Computed values

When Pb replacing Al in wurtzite AlN (space group P6₃mc, no. 186) (BTE-RTA, T = 300 K, q = +1, n_def = 1e20 cm⁻³, carrier-phonon scattering not included) is calculated with PBEsol (partly with r²SCAN force constants) + T-matrix and Boltzmann transport (remark: the same calculation in r2SCAN missed its lab check on dopants that give free carriers; the defect's scattering is probably a little low; from a small supercell, whose images affect the defect strongly), the phonon frequency f_50 at 50% of the accumulated κ_ph is 6.9 THz and the MFP below which phonons contribute 50% of the lattice thermal conductivity is 51 nm.

We ran r²SCAN + T-matrix and Boltzmann transport on O replacing Ge in zinc-blende Ge₀.₅Si₀.₅ (BTE-RTA, 300 K, ordered host, q = 0, O relaxes off-site to an interstitial-like position next to a vacancy, n_def = 1 × 10²⁰ cm⁻³) (remark: this method missed its lab check; the real, disordered material conducts heat much less well) and found that its phonon frequency f_50 at 50% of the accumulated κ_ph is 1.2 THz and its MFP below which phonons contribute 50% of the lattice thermal conductivity is 640 nm.

We ran r²SCAN + T-matrix and Boltzmann transport on substitutional W in diamond-cubic Ge (defect conc. 1E20/cm³, zero charge, 2 unpaired e⁻, temp. 300 K, relaxation-time approx.) (remark: this method missed its lab check; leaves out scattering by the defect's spin or reorientation) and found that its phonon frequency f_50 at 50% of the accumulated κ_ph is 1.1 THz and its MFP below which phonons contribute 50% of the lattice thermal conductivity is 580 nm.

We ran r²SCAN + T-matrix and Boltzmann transport on a B interstitial defect in bixbyite In₂O₃ (space group Ia3̄, no. 206) (BTE-RTA, T = 300 K, q = +3, n_def = 1e20 cm⁻³, carrier-phonon scattering not included) (remark: this method missed its lab check on dopants that give free carriers; the defect's scattering is probably a little low) and found that its phonon frequency f_50 at 50% of the accumulated κ_ph is 1.2 THz and its MFP below which phonons contribute 50% of the lattice thermal conductivity is 180 nm.

We ran PBEsol (partly with r²SCAN force constants) + T-matrix and Boltzmann transport on Cr on Si's site in diamond cubic Si (space group Fd-3m) (neutral, 2 unpaired electrons, 1e20 defects/cm³, 300 K, relaxation-time approximation) (remark: the same calculation in r2SCAN missed its lab check; leaves out scattering by the defect's spin or reorientation; from a small supercell, whose images affect the defect strongly) and found that its phonon frequency f_50 at 50% of the accumulated κ_ph is 1.4 THz and its MFP below which phonons contribute 50% of the lattice thermal conductivity is 1500 nm.

We ran PBEsol (partly with r²SCAN force constants) + T-matrix and Boltzmann transport on Y replacing Al in sapphire (Al₂O₃) (1e20 neutral defects per cm³ at 300 K, in the relaxation time approximation) (remark: the same calculation in r2SCAN missed its lab check) and found that its phonon frequency f_50 at 50% of the accumulated κ_ph is 4.8 THz and its MFP below which phonons contribute 50% of the lattice thermal conductivity is 37 nm.

When Te on Sb's site in AlSb (space group F-43m) (charge +1, no free-carrier scattering, 1e20 defects/cm³, 300 K, relaxation-time approximation) is calculated with r²SCAN + T-matrix and Boltzmann transport (remark: this method missed its lab check on dopants that give free carriers; the defect's scattering is probably a little low), the phonon frequency f_50 at 50% of the accumulated κ_ph is 1.8 THz and the MFP below which phonons contribute 50% of the lattice thermal conductivity is 270 nm.

When rhombohedral ZnInGaO₄ (space group R3m, no. 160) (ordered structure model, 300 K, RTA) is calculated with HSE06 (partly with r²SCAN force constants) + Boltzmann transport (3- and 4-phonon and isotope scattering) (remark: the real, disordered material conducts heat much less well), the phonon frequency f_10 at 10% of the accumulated κ_ph is 0.47 THz, the phonon frequency f_50 at 50% of the accumulated κ_ph is 1.9 THz and the phonon frequency f_90 at 90% of the accumulated κ_ph is 5.0 THz.

When the nitrogen monovacancy (V_N) in β-Si₃N₄ (1 × 10²⁰ cm⁻³ defects of charge +1 on N sites (Wyckoff 2c, threefold axis), at 300 K within the relaxation time approximation, without scattering by free carriers) is calculated with PBEsol (partly with r²SCAN force constants) + T-matrix and Boltzmann transport (remark: the same calculation in r2SCAN missed its lab check on dopants that give free carriers; the defect's scattering is probably a little low; this method makes the pure crystal's conductivity far too high; a lower structure may have been missed; this charge state may not be the stable one), the phonon frequency f_50 at 50% of the accumulated κ_ph is 3.4 THz and the MFP below which phonons contribute 50% of the lattice thermal conductivity is 240 nm.

We ran PBEsol (partly with r²SCAN force constants) + T-matrix and Boltzmann transport on In replacing Zr in monoclinic ZrO₂ (space group P2₁/c, no. 14) (BTE-RTA, T = 300 K, q = -1, n_def = 1e20 cm⁻³, carrier-phonon scattering not included) (remark: the same calculation in r2SCAN missed its lab check on dopants that give free carriers; the defect's scattering is probably a little low; the host's anharmonic force constants fit less well than usual) and found that its phonon frequency f_50 at 50% of the accumulated κ_ph is 2.8 THz and its MFP below which phonons contribute 50% of the lattice thermal conductivity is 27 nm.

When H replacing P in zinc-blende InP (within the RTA at T = 300 K, neutral vacancy-interstitial-type complex with hydrogen off-center, concentration 1x10^20 cm^-3) is calculated with HSE06 (partly with r²SCAN force constants) + T-matrix and Boltzmann transport (remark: the same calculation in r2SCAN missed its lab check), the phonon frequency f_50 at 50% of the accumulated κ_ph is 0.77 THz and the MFP below which phonons contribute 50% of the lattice thermal conductivity is 820 nm.

When a H interstitial defect in 4H-SiC (space group P6₃mc, no. 186) (polytype 4H, defect charge +1, defect conc. 1E20/cm3, temp. 300 K, RTA, excl. free-carrier scattering) is calculated with PBEsol (partly with r²SCAN force constants) + T-matrix and Boltzmann transport (remark: the same calculation in r2SCAN missed its lab check on dopants that give free carriers; the defect's scattering is probably a little low; rough, as an atom is too loosely held to be harmonic; rough, as it relaxed to another structure than r2SCAN's; that move may be an artifact of one k-point; rough, as its distortion may be an artifact of one k-point), the phonon frequency f_50 at 50% of the accumulated κ_ph is 3.8 THz and the MFP below which phonons contribute 50% of the lattice thermal conductivity is 1100 nm.

We ran PBEsol (partly with r²SCAN force constants) + T-matrix and Boltzmann transport on a Zn interstitial defect in zinc-blende BN (BTE-RTA, T = 300 K, q = +2, n_def = 1e20 cm⁻³, carrier-phonon scattering not included) (remark: the same calculation in r2SCAN missed its lab check on dopants that give free carriers; the defect's scattering is probably a little low; from a small supercell, whose images affect the defect strongly) and found that its phonon frequency f_50 at 50% of the accumulated κ_ph is 9.6 THz and its MFP below which phonons contribute 50% of the lattice thermal conductivity is 97 nm.

We ran HSE06 (partly with r²SCAN force constants) + T-matrix and Boltzmann transport on substitutional N in cubic C (space group Fd3̄m, no. 227) (BTE-RTA, T = 300 K, q = +1, n_def = 1e20 cm⁻³, carrier-phonon scattering not included) (remark: the same calculation in r2SCAN missed its lab check on dopants that give free carriers) and found that its phonon frequency f_50 at 50% of the accumulated κ_ph is 12 THz and its MFP below which phonons contribute 50% of the lattice thermal conductivity is 670 nm.

We ran PBEsol (partly with r²SCAN force constants) + T-matrix and Boltzmann transport on a B interstitial defect in zinc-blende GaAs (space group F4̄3m, no. 216) (BTE-RTA, T = 300 K, q = +1, n_def = 1e20 cm⁻³, carrier-phonon scattering not included) (remark: the same calculation in r2SCAN missed its lab check on dopants that give free carriers; the defect's scattering is probably a little low; from a small supercell, whose images affect the defect strongly) and found that its phonon frequency f_50 at 50% of the accumulated κ_ph is 1.1 THz and its MFP below which phonons contribute 50% of the lattice thermal conductivity is 350 nm.

We ran r²SCAN + T-matrix and Boltzmann transport on Ta replacing Ga in 3C-GaP (defect conc. 1E20/cm³, zero charge, 2 unpaired e⁻, temp. 300 K, relaxation-time approx.) (remark: this method missed its lab check; leaves out scattering by the defect's spin or reorientation) and found that its phonon frequency f_50 at 50% of the accumulated κ_ph is 1.4 THz and its MFP below which phonons contribute 50% of the lattice thermal conductivity is 440 nm.

When Al on In's site in wurtzite InN (space group P63mc) (neutral, 1e20 defects/cm³, 300 K, relaxation-time approximation) is calculated with HSE06 (partly with r²SCAN force constants) + T-matrix and Boltzmann transport (remark: the same calculation in r2SCAN missed its lab check), the phonon frequency f_50 at 50% of the accumulated κ_ph is 1.7 THz and the MFP below which phonons contribute 50% of the lattice thermal conductivity is 460 nm.

When Bi replacing Zn in wurtzite ZnO (BTE-RTA, T = 300 K, q = +1, n_def = 1e20 cm⁻³, carrier-phonon scattering not included) is calculated with r²SCAN + T-matrix and Boltzmann transport (remark: this method missed its lab check on dopants that give free carriers; the defect's scattering is probably a little low), the phonon frequency f_50 at 50% of the accumulated κ_ph is 2.9 THz and the MFP below which phonons contribute 50% of the lattice thermal conductivity is 30 nm.

We ran PBEsol (partly with r²SCAN force constants) + T-matrix and Boltzmann transport on O on P's site in zinc-blende BP (space group F-43m) (neutral, 1 unpaired electron, 1e20 defects/cm³, 300 K, relaxation-time approximation) (remark: the same calculation in r2SCAN missed its lab check; leaves out scattering by the defect's spin or reorientation; from a small supercell, whose images affect the defect strongly) and found that its phonon frequency f_50 at 50% of the accumulated κ_ph is 3.9 THz and its MFP below which phonons contribute 50% of the lattice thermal conductivity is 670 nm.